tetragonal W<sub>5</sub>Si<sub>3</sub> / optB88-vdW//rev-vdW-DF2 / Δ<sub>f</sub>H at T = 298 K within the harmonic approximation -0.069 eV/atom
Pd<sub>5</sub>Al in Pnma / RPBE//rev-vdW-DF2 (remark: counts from a falsely ferromagnetic state of an element) / Δ<sub>f</sub>H at T = 298 K within the harmonic approximation -0.450 eV/atom